First-principles data

We ran HSE06@PBE on orthorhombic perovskite sodium tantalum oxide (Pnma) (+2% uniaxial strain along [001], other dimensions held) and found that its computed direct gap E_g,dir is 4.279 eV. Measurements on unstrained NaTaO3 (perovskite, Pnma) find a band gap of 4.0 eV (powder, solid-state synthesis at 850 °C).
We ran PBE on trigonal GePb2 (P-3m1) and found that its ρ is 7.322 g/cc, its ⟨d_NN⟩ is 2.789 Å, its cell parameter a is 4.664 Å, its unit-cell parameter c is 11.73 Å and its avg. NN distance at the Pb site (4 neighbors) is 2.921 Å.
We ran PET-MAD-S 1.6 (machine-learned potential) on rhombohedral PbCaTi2O6 (R3m) (-2% biaxial strain in the (0001) plane) and found that its strain energy per atom is 10.18 meV/atom and its direction-averaged in-plane stress σ_ip (positive for tension) is -7.023 GPa.
We ran PBEsol on rhombohedral Li2NbBiO6 (R3) (-3% biaxial strain in the (0001) plane) and found that its strain energy per atom is 17.28 meV/atom and its direction-averaged in-plane stress σ_ip (positive for tension) is -7.642 GPa.
When orthorhombic K2PdO2 (Immm) is calculated with PBEsol, the atomic volume is 17 A^3/atom.
We ran PBEsol on hexagonal Ni3Pd (P-6m2) and found that its ρ is 10.04 g/cc, its ⟨d_NN⟩ is 2.463 Å, its cell parameter a is 2.570 Å, its unit-cell parameter c is 8.168 Å and its avg. NN distance at the Ni site (12 neighbors) is 2.531 Å.
When rhombohedral aluminium carbide (+4.5% biaxial strain in the (0001) plane, other dimensions held) is calculated with PBE, the electron band mass is 0.30 m₀.
When trigonal HgMgSe2 (P3m1) is calculated with PET-OMat-S (machine-learned potential), the atomic volume is 29 A^3/atom.
We ran PBEsol on WO3 (P4/nmm) (+1.5% biaxial strain in the (001) plane) (remark: doubtful) and found that its electron band mass is 0.23 m₀. In the lab, unstrained WO3 (P21/c) shows an electron mass of 0.9 m_e (298 K, approximate value).
When tetragonal K2TaF4Cl2 (P4/mmm) is calculated with PBE, the computed E_gap is 0.0 eV.
When cubic Tl6NI3 (Fm-3m) is calculated with LAK (remark: doubtful: it includes the strain energy of another functional's geometry), the enthalpy of formation is -0.1 eV atom⁻¹.
When In2SeS (R3m) is calculated with HSE06@PBE, the computed direct gap E_g,dir is 0.968 eV.